At the r²SCAN+rVV10 level, CsCrCl₃ (C2/c) shows a density of 3.56 g/cm³, an energy above competing phases of -10 meV/atom and a cohesive energy of 3.58 eV/atom.

According to optB86b-vdW, Pt₂Te₃ (R-3m) (spin-paired calculation) has a density of 10.83 g/cm³ and a states at Fermi level of 0.535 per eV per atom.

At the DFT-r2SCAN level, CeOF₂ (P6₃/mmc) shows a density of 6.70 g/cm³, an energy above competing phases of 16 meV/atom and a cohesive energy of 6.02 eV/atom.

According to r²SCAN+rVV10, KAcSn₂O₆ (P4/mmm) has a density of 7.34 g/cm³, an energy above competing phases of -51 meV/atom and a cohesive energy of 5.35 eV/atom.

At the PBE+D3 level, 1T-Gd₂CBr₂ shows a density of 6.71 g/cm³.

According to DFT-r2SCAN, BaPtTe (P213) has a density of 8.35 g/cm³, an energy above competing phases of 264 meV/atom and a cohesive energy of 4.48 eV/atom.

According to DFT-PBE, MnNiSi (P-62m) has a density of 6.49 g/cm³, an energy above competing phases of 25 meV/atom, a cohesive energy of 4.86 eV/atom and a states at Fermi level of 0.49 per eV per atom.

At the DFT-r2SCAN level, Na₂WTcO₆ (P2₁/c) shows a density of 6.28 g/cm³ and a cohesive energy of 5.46 eV/atom.

According to DFT-PBE, La₂IrSi₂ (P4/mbm) has a density of 8.26 g/cm³, an energy above competing phases of 113 meV/atom, a cohesive energy of 5.76 eV/atom and a states at Fermi level of 0.79 per eV per atom.

At the DFT-PBE level, Li₂MgHfO₄ (I-4m2) shows a density of 5.75 g/cm³, an energy above competing phases of 13 meV/atom and a cohesive energy of 5.69 eV/atom.

According to r²SCAN+U, LiV₄O₄F (P2₁/m) has a density of 4.99 g/cm³ and an energy above competing phases of 29 meV/atom.

According to DFT-r2SCAN, PbSiF₆ (R-3) has a density of 6.06 g/cm³, an energy above competing phases of -54 meV/atom and a cohesive energy of 4.75 eV/atom.

Experimentally, TiO (phase not stated) has a density of 4.9 g/cm³ and a cohesive energy of 6.44 eV per atom. According to DFT-r2SCAN, TiO (P-62m) has a density of 5.17 g/cm³, an energy above competing phases of -84 meV/atom, a cohesive energy of 6.57 eV/atom and a states at Fermi level of 0.09 per eV per atom.

As measured, Tl3PS4 (K3PS4 type, Pnma) has a density of 6.04 g/cm³ (X-ray density, X-ray diffraction). According to r²SCAN+rVV10, Tl₃PS₄ (Cmc2₁) has a density of 5.91 g/cm³, an energy above competing phases of 42 meV/atom and a cohesive energy of 3.33 eV/atom.

According to DFT-r2SCAN, Mn2NiAl2 (I4/mmm) has a density of 5.82 g/cm³, a cohesive energy of 4.04 eV/atom and a states at Fermi level of 0.52 per eV per atom.

At the DFT-r2SCAN level, LiMn₂Ge (P4/nmm) shows a density of 5.43 g/cm³, a cohesive energy of 3.14 eV/atom and a states at Fermi level of 0.37 per eV per atom.